First-principles data

Calculations on monoclinic ordered PdTe0.5SeS0.5 (space group P21, monoclinic) with DFT (PBEsol) yield a minimum distance between any two atoms of 2.250 Å. With DFT (r2SCAN), we obtain for the point defect Ra_K in cubic KO3Ta (1 in 8) (remark: doubtful) an energy of substitution of -1.07 eV. Calculations on the (100) surface of Cd4MnS4Se (space group I-4) (18.3 Å film) with hybrid DFT (HSE06) yield a calculated electronic band gap of 1.58 eV. Calculations on a (100) slab of monoclinic Pd8Ti2V (space group C2/m, monoclinic) (13.1 Å film) with DFT (PBEsol) yield a surface energy of 2.28 J m⁻². With HSEsol, we obtain for a (010) slab of monoclinic CsMgTe2Tl (space group C2/m, monoclinic) (4.7 Å film) an ionisation energy of 4.36 eV. With HISS+SOC, we obtain for a (100) slab of monoclinic Bi2O2Se (space group C2/c, monoclinic) (8.3 Å film) an EA of 2.84 eV. Calculations on a (10-11) slab of rhombohedral CrV4 (space group R-3m, rhombohedral) (3.4 Å film) with DFT (r2SCAN) yield a surface energy of 2.95 J m⁻². With DFT (r2SCAN), we obtain for a (110) slab of cubic IrRuSc2 (space group Fm-3m, cubic) (4.5 Å film) a mean nearest-neighbour (NN) spacing of 2.650 Å, a film thickness measured between the outermost atomic centers of 2.303 Å and a minimum distance between any two atoms of 2.645 Å. With PBEsol+DMFT, we obtain for monoclinic Al5Co6Fe (space group C2/m, monoclinic) a max. long-lived d moment (PM state) of 2.544 μ_B and a largest instantaneous d-shell magnetic moment of 2.755 μ_B. With DFT (r2SCAN), we obtain for a (010) slab of monoclinic Pd5Se (space group C2/m, monoclinic) (8.7 Å film) an average DOS within approximately ±0.2 eV of the Fermi level of 0.864 states/eV per atom. With rSCAN, we obtain for a (11-20) slab of rhombohedral LaSeTeTl (space group R3m, rhombohedral) (4.5 Å film) (remark: doubtful: it includes the strain energy of another functional's geometry) a surface energy of 0.41 J m⁻². With DFT (r2SCAN), we obtain for the neutral point defect V_Pd (4-fold site) in tetragonal Ge4La2Pd3Ti (space group P-4m2, tetragonal) (30-atom cell) an avg. 1NN radial relaxation around the defect (+ outward, − inward) of 0.012 Å and a maximum host-atom displacement of 0.027 Å. Calculations on rhombohedral AlFe3Y2 (space group R-3m, rhombohedral) with HSE12 yield an average DOS within approximately ±0.4 eV of the Fermi level of 0.471 states/eV per atom, a spin polarization ratio near the Fermi energy of -10.58 % and a max. atomic spin moment ms of 3.167 μ_B. Calculations on the (010) surface of Cd2HgS2Te (space group Imm2) (12.9 Å film) with DFT (r2SCAN) yield an ionisation energy of 5.31 eV. With DFT (r2SCAN), we obtain for monoclinic ordered ScAgTiSe2.5S1.5 (space group Cm, monoclinic) a volume of 22.4 Å^3/atom. Calculations on the neutral point defect Si_i in trigonal CSi9Sn2 (space group P3m1, trigonal) (36-atom cell) with DFT (r2SCAN) yield an average DOS within approximately ±0.4 eV of the Fermi level of 0.102 states/eV per atom. With optB88-vdW, we obtain for D019 Ti3In (space group P63/mmc) an average DOS within approximately ±0.4 eV of the Fermi level of 1.297 states/eV per atom. With hybrid DFT (HSE06), we obtain for the neutral point defect V_Se (site 3 of 3) in monoclinic BSc6Se5 (space group C2/m, monoclinic) (36-atom cell, from the pure elements) (remark: doubtful: it includes the strain energy of another functional's geometry) a ΔEf of 4.29 eV. With PET-OMat-S (machine-learned potential), we obtain for a (100) slab of tetragonal ClEuF (space group P4/nmm, tetragonal) (4.0 Å film) a surface energy of 0.22 J m⁻². Calculations on tetragonal BiGa2Ge (space group I-42d, tetragonal) with SevenNet-l3i5 (machine-learned potential) yield a bulk elastic modulus of 53 GPa. Calculations on P substituting for As in SC16 GaAs (space group Pa-3) (1 in 16) with r2SCAN50 yield a calculated widest band gap in the vicinity of the Fermi level of 1.911 eV and a calculated highest occupied to lowest unoccupied eigenvalue gap of 1.911 eV. As measured, undoped GaAs (sphalerite, F-43m) has a band gap of 1.43 eV (at Γ). With HISS, we obtain for a (11-20) slab of rhombohedral NRhTi2 (space group R-3m, rhombohedral) (4.4 Å film) (remark: doubtful: it includes the strain energy of another functional's geometry) a surface energy of 2.54 J m⁻². With hybrid DFT (HSE06), we obtain for O substituting for N (site 3 of 5) in Ga5AlN5As (space group Cm) (1 in 15) an energy of substitution of -0.81 eV. Calculations on cubic ordered CrFe2Al0.25Ga0.75 (space group P-43m, cubic) with DFT (r2SCAN) yield a net magnetization of 1.88 Bohr magnetons per atom. Calculations on a (110)-oriented film of RhW (about 8 Å thick ({100} on the underlying cubic axes), with Ir for the outermost Rh) with vdW-DF-cx yield an average DOS within approximately ±0.2 eV of the Fermi level of 1.022 states/eV per atom. With DFT (PBEsol), we obtain for a neutral Mg vacancy (next to 1 S and 3 Se) in Mg3Zn4S2Se5 (space group R3m) (42-atom cell) (remark: doubtful: the moment doesn't fit the electron count, so bands are partly filled on this k-mesh) a net spin magnetisation per cell of 0.882 μ_B and a max. atomic spin moment ms of 0.111 μ_B. Calculations on a (101) slab of tetragonal Ni2V3 (space group I4/mmm, tetragonal) (9.9 Å film) with DFT (r2SCAN) yield a mean nearest-neighbour (NN) spacing of 2.439 Å, a film thickness measured between the outermost atomic centers of 9.309 Å and a minimum distance between any two atoms of 2.330 Å. Calculations on a neutral Co vacancy in Co2NiCuAl4 (space group P4/mmm) (32-atom cell, from the pure elements) with DFT (PBEsol) yield a ΔEf of 0.97 eV. Calculations on the neutral point defect S_i in trigonal CCuNb2S2 (space group P3m1, trigonal) (24-atom cell, from the pure elements) with TM (remark: doubtful: it includes the strain energy of another functional's geometry) yield a ΔEf of 2.44 eV. With DFT (r2SCAN), we obtain for the (001) surface of NiVO4 (space group C2/m) (18.0 Å film) an average DOS within approximately ±0.2 eV of the Fermi level of 0.190 states/eV per atom, a spin polarization ratio near the Fermi energy of 96.60 % and a max. atomic spin moment ms of 1.002 μ_B. Calculations on orthorhombic Mo2PtTi3 (space group Cmmm, orthorhombic) with EAM (force field) yield a bulk elastic modulus of 173 GPa. Calculations on HfTi2Ga2 (space group P4/mbm) with HISS yield a bulk elastic modulus of 137 GPa.